Simulation summary

Crystal & Space group & Functional & Absorption of a small sphere in water (400 to 700 nm) [μm²/μm³] & Absorption of a small sphere in water (700 to 1350 nm) [μm²/μm³] \\
\hline
Sr6RhPd & Amm2 & r2SCAN+rVV10 & 37 & 8.0 \\
Ti5NbSn2 & P-4m2, no. 115 & DFT-r2SCAN & 15 & 4.7 \\